compound & symmetry & system & functional & lowest Γ-point phonon frequency excluding acoustic modes (imaginary reported as negative) [1/cm] \\
\hline
GeZr3O8 & I4/mmm & - & MACE-MPA-0 (machine-learned potential) & -375.9 \\
Ga4TeSSe2 & - & free-standing 2D crystal & MACE-MPA-0 (machine-learned potential) & 55.05 \\